Simulation summary

BEEF-vdW gives Fe6GaCd [P4/mmm, No. 123] (lattice parameters set to Fe6GaIn values) a magnetic moment of 1.83 μB/atom.

PBEsol predicts that Co3Pb [Cmcm, No. 63] has a magnetic moment of 0.85 μB/atom.

r²SCAN predicts that Pd3Co7 [C2/m, No. 12] has a magnetic moment of 1.45 μB/atom.

HSE06 predicts that VMn3Se6 [R-3] (+1.6% biaxial strain in the (0001) plane) has a magnetic moment of 1.40 μB/atom.

r²SCAN predicts that CoAu7 [I4/mmm, No. 139] has a magnetic moment of 0.00 μB/atom.

BEEF-vdW gives Ru2NiSn3 [Cmmm, No. 65] (lattice parameters set to Fe2NiSn3 values) a magnetic moment of 0.19 μB/atom.

r²SCAN gives MnVPt6Ni [Fmm2] (remark: doubtful) a magnetic moment of 0.45 μB/atom.

LDA predicts that FePt3Mg2 [P4/mmm] has a magnetic moment of 0.59 μB/atom.

PBEsol predicts that Hf2Cr2AlC3 [P63/mmc, No. 194] has a magnetic moment of 0.38 μB/atom.

SCAN+rVV10 predicts that UAgGa [P63/mmc] has a magnetic moment of 1.07 μB/atom.

PBEsol predicts that CoCuO4 [I41md] (at 8 GPa) has a magnetic moment of 0.28 μB/atom.

PBEsol predicts that Cr3Ge [Fm-3m, No. 225] ((111) in-plane biaxial strain of +0.5%) has a magnetic moment of 0.46 μB/atom.

BEEF-vdW predicts that YFeO3 [R-3c, No. 167] has a magnetic moment of 0.72 μB/atom.

WC gives Ni5Al [Pmmn, No. 59] a magnetic moment of 0.13 μB/atom.

PBEsol+SOC gives UAl3 [Pm-3m] (+2.25% uniaxial strain along [001], other dimensions held) (remark: not the ground state) a magnetic moment of 0.45 μB/atom.

TASK predicts that Ca4Co3Ir3Pb2 [R-3m, No. 166] ((0001) in-plane biaxial strain of +2%) has a magnetic moment of 0.38 μB/atom.

r²SCAN gives CoPt5Zn4 [P4/mmm, No. 123] ((001) in-plane biaxial strain of +0.5%) a magnetic moment of 0.25 μB/atom.

HSE06 predicts that Ni2Pt7 [Fmmm, No. 69] has a magnetic moment of 0.47 μB/atom.

LDA+SOC gives γ′-TiCo3 ((110) in-plane biaxial strain of -1.5%) a magnetic moment of 0.07 μB/atom.

PBEsol predicts that Mn2Nb2Cr3Ru [Pmmm] (remark: doubtful) has a magnetic moment of 0.27 μB/atom.

LDA gives FeSn2 [Fddd, No. 70] (FM) a magnetic moment of 0.51 μB/atom.

PBEsol predicts that GdPtAl4Ge2 [R-3m, No. 166] has a magnetic moment of 0.87 μB/atom.

BEEF-vdW gives FeRhNi4 [Amm2, No. 38] ((001) in-plane biaxial strain of +2%) a magnetic moment of 1.05 μB/atom.

r²SCAN gives Co4AgRu5 [P4/mmm] (+1% uniaxial strain along [100]) (remark: doubtful) a magnetic moment of 0.81 μB/atom.